DFT results

Within r2SCAN, Ca₂NiRhZn [Imm2, #44] is found to have an average Ca Bader charge of 1.29 e, an average Ni Bader charge of -0.87 e, an average Rh Bader charge of -1.42 e and an average Zn Bader charge of -0.30 e. Within r2SCAN+U+rVV10, K₂AgCuCl₆ [C2/m, #12] is found to have an unscreened plasma frequency of 1.13 eV, an rms electron group velocity at EF of 3.01 ×10⁵ m/s, a resistivity–mean free path product (ρλ) of 120 ×10⁻¹⁶ Ω m², an ωp,min of 0.94 eV, a maximum plasma frequency of 1.32 eV and a resistivity–mean free path product along the best axis of 88.5 ×10⁻¹⁶ Ω m². Within r2SCAN, In₃Sn [C2/m, #12] is found to have a ρλ product along the least favorable axis of 8.62 ×10⁻¹⁶ Ω m². Within r2SCAN+U, V₂O(PO₄)₂ [Pnma, #62] is found to have a shortest P–O bond length of 1.49 angstrom and a shortest V–O bond length of 1.85 angstrom. SrCaRhSi [R3m, #160] was studied in r2SCAN+rVV10, where its width of the hyperbolic region equals 0.07 eV and its mean ε2 over 800–2500 nm (interband only, no Drude term) equals 16. AcNiRuO₆ [P312, #149] was studied in r2SCAN+U, where its atomic volume equals 13 Å³/atom. Within r2SCAN, LaIr₄Zn₈ [I4/mmm, #139] is found to have a rigidity modulus of 57.6 GPa, an E of 152 GPa, a Poisson's ratio of 0.32, a crystal density of 11.5 g/cm^3, a B of 142 GPa and a universal elastic anisotropy index of 1.9. Within r2SCAN, Nd₃Cu₄Sn₄ [Immm, #71] is found to have a rigidity modulus of 53.7 GPa, an E of 133 GPa, a Poisson's ratio of 0.24, a crystal density of 8.05 g/cm^3, a B of 83.4 GPa and a universal elastic anisotropy index of 0.13. Ba₂RhRuO₆ [C2/m, #12] was studied in r2SCAN, where its atomic volume equals 14 Å³/atom. Within r2SCAN+rVV10, Pb₂ZnCl₆ [C2/c, #15] is found to have a computed energy band gap of 3.7 eV. Cu₂HgMnS₄ [I4̄2m, #121] was studied in r2SCAN, where its magnetisation μ0M equals 0.22 T and its degree of spin polarisation at the Fermi energy equals 100 %. Within r2SCAN, Fe2CrAl [Fm-3m] is found to have a bulk modulus B of 132 GPa. Within r2SCAN, Ag3IrF7 [Cm] is found to have a shortest Ir–F bond length of 1.92 angstrom and a shortest Ag–F bond length of 2.20 angstrom. Within r2SCAN+U+rVV10, Fe(NH3)3F3 [P21/c] is found to have an electron density-of-states effective mass of 28 m_e, an effective conduction band density of states (300 K) of 3.6e+21 per cm³, a gap to the next-higher conduction band in the same spin channel of 0.00 eV, an effective mass of holes of 5.4 m_e, a density-of-states mass md* for holes of 6.6 m_e and a Nv at 300 K of 4.2e+20 per cm³. La₂MgRh₄Si₃ [P4̄m2, #115] was studied in r2SCAN, where its number of 3p electrons per silicon atom in filled states equals 2.8 and its centre of gravity of the occupied Si 3p states with respect to the Fermi energy equals -3.52 eV. Sc₆AsS₃ [P2₁/m, #11] was studied in r2SCAN, where its average Sc Bader charge equals 1.26 e, its average As Bader charge equals -2.08 e and its average S Bader charge equals -1.83 e. YMg₄Ag₅ [P4/mmm, #123] was studied in r2SCAN, where its Im ε_inter at ħω = 3 eV equals 5.3 and its Im ε_inter at ħω = 5 eV equals 3.2. Within r2SCAN, Pb₂MgO₅ [Cmcm, #63] is found to have a Vzz(Pb) of -13.4 ×10²¹ V/m², a Pb quadrupolar asymmetry parameter ηQ of 0.15, a Vzz(Mg) of 1.32 ×10²¹ V/m², a Mg quadrupolar asymmetry parameter ηQ of 0.18, a Mg NQCC (absolute value) of 6.35 MHz and a maximum magnesium nuclear quadrupole resonance (NQR) frequency of 1.89 MHz. Within r2SCAN+rVV10, C₂₈H₃₂MnN₁₀O₈ [P1̄, #2] is found to have a splitting between the top valence band and the next same-spin band of 0.26 eV and a separation of the valence-band edges of the two spin channels of 1.80 eV. Within r2SCAN, Y₃Ge₆N₁₁ [P4bm, #100] is found to have an average Y Bader charge of 2.14 e, an average Ge Bader charge of 2.10 e and an average N Bader charge of -1.73 e. Within r2SCAN+rVV10, Si2NCl5 [P21/c] is found to have a computed Eg^dir of 5.87 eV. CsSnBi [P6₃mc, #186] was studied in r2SCAN+rVV10, where its enthalpy of formation equals -0.4 eV atom⁻¹. Within r2SCAN+SOC, C₁₂H₁₂N₂O₅S [P1̄, #2] is found to have a spin-orbit-induced spin splitting in the valence band of 0.00 meV, a k-linear spin-splitting coefficient of the valence band of 0.00 eV Å, a spin splitting of the conduction band of 0.00 meV and a conduction band spin splitting parameter αc of 0.00 eV Å. Within r2SCAN, Pd₈InGe₂ [C2/m, #12] is found to have a number of 4s electrons per germanium atom in filled states of 1.4, a centre of gravity of the occupied Ge 4s states with respect to the Fermi energy of -9.60 eV, a number of 4p electrons per germanium atom in filled states of 2.6 and a centre of gravity of the occupied Ge 4p states with respect to the Fermi energy of -4.33 eV. Within r2SCAN+rVV10, C₆H₁₆Cl₄N₄Pt [P2₁/c, #14] is found to have an energy above the convex hull of 189 meV atom⁻¹, a cohesive energy per atom of 4.04 eV atom⁻¹, a crystal density of 2.41 g/cm^3 and a formation energy E_f calculated with spin–orbit coupling (SOC) of -0.360 eV atom⁻¹. Within r2SCAN, Sr₂Ir₂Zn₃Ga [Cm, #8] is found to have an Im ε_inter at ħω = 3 eV of 9.0 and an Im ε_inter at ħω = 5 eV of 4.3. Cu6Zn8Ga [R-3] was studied in r2SCAN, where its mean Bader atomic volume of copper equals 13.5 Å3, its mean Bader atomic volume of zinc equals 14.6 Å3 and its mean Bader atomic volume of gallium equals 14.9 Å3. Within r2SCAN+rVV10, InSb [P4₂/mnm, #136] is found to have a DOS at the Fermi level (SOC included) of 0.006 per eV per atom. Ta₆RhPt [Pm3̄, #200] was studied in r2SCAN, where its abs. cross section per particle volume (small sphere in water, 400–700 nm) equals 9.1 μm²/μm³ and its abs. cross section per particle volume (small sphere in water, 700–1350 nm) equals 3.1 μm²/μm³. Within r2SCAN, CaNi₂Al₁₀ [Cmcm, #63] is found to have an Im ε_inter at ħω = 3 eV of 18 and an Im ε_inter at ħω = 5 eV of 5.8. Within r2SCAN, WCrNi14 [P4/mmm] is found to have a computed band gap with SOC of 0.00 eV. TiVC [P3m1, #156] was studied in r2SCAN, where its shortest V–C bond length equals 2.03 angstrom and its shortest Ti–C bond length equals 2.11 angstrom.